Q: What does RPBE give for the fcc Ir(111) / melt-quenched Ti3SiN4 (≈ 10 Å) / fcc Ir(111) trilayer (lowest-energy configuration among 3 small samples, ordered bottom → top, parallel close-packed directions, leads aligned to each other) (remark: the same calculation in r2SCAN missed its lab check; a learned potential made the glass; the film has at least partly crystallized)?
A: The rigid W_sep at the weakest rigid cut is 3.17 J/m^2, the relaxed work of separation at the weakest rigid cut is 2.97 J/m^2, the rigid work of separation between the lower Ir and the Ti3SiN4 is 4.50 J/m^2 and the unrelaxed work of separation of the Ti3SiN4/upper Ir interface is 3.74 J/m^2.

Q: What does RPBE at r2SCAN's lattice give for a Ga_As-Li_i pair in GaAs (gallium arsenide) (charge 0, Cs but nearly C3v symmetry, local vibrational mode: the 2nd highest of 4)?
A: The ω_harm (64-site cell, 1 k-point) is 348 cm-1.